Simulation summary

According to DFT (r2SCAN), diffusion of the pair of substitutional P and a vacancy on Si sites along the (112)[1-10] symmetric tilt grain boundary in C11b MoSi2 (remark: not checked against measurements) has a defect segregation energy with respect to bulk MoSi₂ (negative = bound) of -1.89 eV.